{"formula": "rock-salt HfN", "xc": "DFT-r2SCAN", "density of states N(E) averaged over approximately EF ± 0.4 eV [states/eV per atom]": 0.277}
{"formula": "monoclinic Nb3W3Mo", "sg": "Cm", "xc": "r2SCAN+rVV10", "density of states N(E) averaged over approximately EF ± 0.4 eV [states/eV per atom]": 0.599}
{"formula": "IrAl2", "sg": "P31m", "case": "Sn substituting for Al (13-fold site), 1 in 36", "xc": "DFT-PBEsol", "density of states N(E) averaged over approximately EF ± 0.4 eV [states/eV per atom]": 0.245}
{"formula": "rhombohedral WSn3S4Se4", "sg": "R3m", "xc": "DFT-PBEsol", "density of states N(E) averaged over approximately EF ± 0.4 eV [states/eV per atom]": 0.435}
{"formula": "tetragonal In9SnBi2", "sg": "P4/mmm", "case": "neutral vacant In site (Va_{In}) (site 4 of 4), periodic cell with 24 atoms", "xc": "DFT-PBEsol", "density of states N(E) averaged over approximately EF ± 0.4 eV [states/eV per atom]": 0.517}
{"formula": "hexagonal TaNb3Zn12", "sg": "P-6m2", "xc": "r2SCAN+D3(BJ)-ATM+SOC", "density of states N(E) averaged over approximately EF ± 0.4 eV [states/eV per atom]": 0.530}
{"formula": "PdF5", "sg": "C2/c", "xc": "TM", "density of states N(E) averaged over approximately EF ± 0.4 eV [states/eV per atom]": 0.885}
{"formula": "tetragonal YCoSb2", "sg": "P4/nmm", "case": "neutral H interstitial (H_{i}), periodic cell with 32 atoms", "xc": "HSE03", "density of states N(E) averaged over approximately EF ± 0.4 eV [states/eV per atom]": 0.343, "DOS spin polarization near EF [%]": -24.88, "total magnetic moment per cell [μB]": 12.38, "largest on-site spin moment [μB]": 1.736}